{"compound": "rhombohedral ScNbCo2Sb2", "space_group": "R3m", "method": "rSCAN", "computed direct gap Eg,dir [eV]": 1.354}
{"compound": "Hf2TiSnS8", "system": "freestanding sheet, in-plane uniaxial ε = +1.5%, ⊥ shortest lattice translation", "method": "DFT (PBE)", "VBM depth below vacuum [eV]": 6.3}
{"compound": "monoclinic Au10SnBi", "space_group": "C2", "system": "ε_[100] = -1.6%, uniaxial", "method": "MACE-MPA-0 (machine-learned potential)", "strain energy Es [meV/atom]": 0.504, "uniaxial tensile stress (negative in compression) [GPa]": -0.533}
{"compound": "cubic Co9S8", "space_group": "Fm-3m", "method": "r2SCAN meta-GGA", "density of states within about 0.4 eV of the Fermi energy [states/eV per atom]": 0.434}